Computed values

clean TiN(100), (cyclopentadienyl)tris(dimethylamido)hafnium adsorbed, surface cell area 1.16 nm²; r2SCAN+rVV10 (remark: crowded by its periodic images); adsorption-induced dipole moment per cell, positive if its positive end points away from the surface: 0.20 e Å; Φ(with adsorbate) − Φ(without adsorbate): -0.34 eV; ZPE correction to the adsorption energy: 0.13 eV; adsorption entropy from harmonic vibrational frequencies at 250 °C and 1 bar: -293 J/(mol K)
bare Ru(0001) slab, (1-ethyl-1,4-cyclohexadiene)(ethylbenzene)ruthenium adsorbed, surface cell area 1.01 nm²; r2SCAN+rVV10 (remark: crowded by its periodic images; the adsorbed molecule has a nearly broken bond); adsorption-induced dipole moment per cell, positive if its positive end points away from the surface: 0.95 e Å; Φ(with adsorbate) − Φ(without adsorbate): -1.74 eV; ZPE correction to the adsorption energy: -0.23 eV; adsorption entropy from harmonic vibrational frequencies at 250 °C and 1 bar: -204 J/(mol K)
amorphous SiO2 surface bearing 4.1 OH groups per nm², hexamethyldisilazane adsorbed, surface cell area 1.45 nm²; r2SCAN+rVV10 (remark: one patch of a glass that a learned potential made; the reference surface relaxed to a lower form; the slab has a lower form); adsorption-induced dipole moment per cell, positive if its positive end points away from the surface: 0.18 e Å; ZPE correction to the adsorption energy: 0.04 eV; adsorption entropy from harmonic vibrational frequencies at 250 °C and 1 bar: -207 J/(mol K)
Cu2O(100) with 5.6 bridging OH per nm² (a model of copper's native oxide), H2O adsorbed on a full inhibitor layer of (dimethylamino)trimethylsilane (bound by SiMe3(NMe2) + H* → SiC3H9* + C2H7N; 2.8 per nm²), 1.43 nm² cell; r2SCAN+rVV10; adsorption-induced dipole moment per cell, positive if its positive end points away from the surface: 0.09 e Å; ZPE correction to the adsorption energy: 0.11 eV; adsorption entropy from harmonic vibrational frequencies at 250 °C and 1 bar: -151 J/(mol K)
hydroxylated m-ZrO2(-111) surface (4.5 bridging OH/nm²), H2 adsorbed on a full inhibitor layer of acetylacetone (enol) (bound by Hacac + OH* → C5H7O2* + H2O; 3.0 per nm²), surface cell area 1.33 nm²; r2SCAN+rVV10; adsorption-induced dipole moment per cell, positive if its positive end points away from the surface: 0.06 e Å; ZPE correction to the adsorption energy: 0.08 eV; adsorption entropy from harmonic vibrational frequencies at 250 °C and 1 bar: -90 J/(mol K)
β-Si3N4(0001) with 6.0 OH/nm² and 6.0 NH/nm², HfI4 adsorbed, surface cell area 1.50 nm²; r2SCAN+rVV10 (remark: includes a surface proton's move; the slab has a lower form); adsorption-induced dipole moment per cell, positive if its positive end points away from the surface: -0.08 e Å; ZPE correction to the adsorption energy: 0.04 eV; adsorption entropy from harmonic vibrational frequencies at 250 °C and 1 bar: -203 J/(mol K)